hybrid DFT (HSE06) gives the point defect Cl_{I} (site 2 of 2) in a sheet of Bi₂SSeI₂ (1/12 substitution) a substitution energy of -0.51 eV.
DFT (r2SCAN) gives the point defect Si_{Sn} (next to 3 Au and 1 Sb) in Au₂Sn₂Sb in Cmc2₁, no. 36 (1/12 substitution) a substitution energy of 0.45 eV.
DFT (PBEsol) predicts that Ca substituting for Sr (site 2 of 2) in Sr3Fe2CoO9 in P-3m1 (1 in 9) has a substitution energy of 0.19 eV.
DFT (r2SCAN) gives the point defect Cu_{Co} in Co₂Al₃ in I4/mmm, no. 139 (1/10 substitution) a substitution energy of 0.94 eV.
DFT-LDA gives the point defect Ge_{In} (site 1 of 3) in In₃BAs₂Sb₂ in P1, no. 1 (1/12 substitution) (remark: doubtful: it includes the strain energy of another functional's geometry) a substitution energy of 0.97 eV.
PET-MAD-S 1.6 (machine-learned potential) gives the point defect Ra_{Ba} in Ba₂Nb₅O₉ in P4/mmm, no. 123 (1/4 substitution) a substitution energy of 0.32 eV.
r²SCAN+D3(BJ) gives the point defect La_{Hf} in HfCl₂Br₂ in P2/c, no. 13 (1/6 substitution) a substitution energy of 0.30 eV.
rMS-RPBEl predicts that the point defect Sc_{Ir} in rutile-type iridium oxide (1/8 substitution) has a substitution energy of -6.92 eV.
PET-OMat-S (machine-learned potential) predicts that the point defect Zn_{Al} in MoAl in Fd3̄m, no. 227 (1/16 substitution) has a substitution energy of 0.69 eV.
OFR2 predicts that the point defect Zn_{Cu} in θ-CuGa₂ in P4/mmm, no. 123 (1/8 substitution) (remark: doubtful: it includes the strain energy of another functional's geometry) has a substitution energy of 0.52 eV.
DFT-LDA gives Rh substituting for Hf in AlB2-type HfB2 in P6/mmm (1 in 8) (remark: doubtful: it includes the strain energy of another functional's geometry) a substitution energy of 4.50 eV.
hybrid DFT (HSE06) predicts that the point defect Te_{S} (site 2 of 2) in CdHgS₂ in Pmc2₁, no. 26 (1/16 substitution) (remark: doubtful: it includes the strain energy of another functional's geometry) has a substitution energy of 0.33 eV.